Simulation summary

When Co$_2$AlSi$_2$(01-11)/CuGaSe$_2$(110) is calculated with r²SCAN+rVV10, the shortest distance across is 2.34 Å and the interface dipole is -0.08 eV.
When PdCoO$_2$(01-12)/AgAlS$_2$(101) is calculated with r²SCAN+rVV10, the shortest distance across is 1.79 Å and the interface dipole is -0.35 eV.
When Ag$_3$Sn(100)/YB$_{12}$(111) is calculated with r²SCAN+rVV10, the shortest distance across is 2.51 Å.
We ran r²SCAN+rVV10 on Fe$_3$Al$_2$Si$_4$(001)/MoO$_3$(100) and found that its shortest distance across is 1.75 Å and its interface dipole is -2.54 eV.
We ran r²SCAN+rVV10 on Mo$_2$C(101)/Rb$_2$TeCl$_6$(111) and found that its shortest distance across is 2.46 Å and its interface dipole is -0.54 eV.
When Ru(10-10)/SrMoO$_4$(101) is calculated with r²SCAN+rVV10, the shortest distance across is 2.16 Å and the interface dipole is 2.36 eV.
When Fm-3m Pd(111) on P42/mnm GeO2(100) is calculated with r²SCAN+rVV10, the shortest distance across is 2.17 Å and the interface dipole is -0.83 eV.
When Ir(111)/Sr$_2$Ge(010) is calculated with r²SCAN+rVV10, the shortest distance across is 2.52 Å and the interface dipole is 3.37 eV.
When Mo$_2$C(010)/AlInN$_2$(010) [wurtzite (10-10)] is calculated with r²SCAN+rVV10, the shortest distance across is 1.95 Å and the interface dipole is 0.58 eV.
We ran r²SCAN+rVV10 on Ir(111)/Al$_2$TiO$_5$(010) and found that its shortest distance across is 2.03 Å and its interface dipole is 0.07 eV.
We ran r²SCAN+rVV10 on PtSe$_2$(0001)/TiS$_3$(10-1) and found that its shortest distance across is 3.19 Å and its interface dipole is -0.10 eV.
We ran r²SCAN+rVV10 on LuMg(110)/SrF$_2$(111) and found that its shortest distance across is 2.12 Å and its interface dipole is 1.75 eV.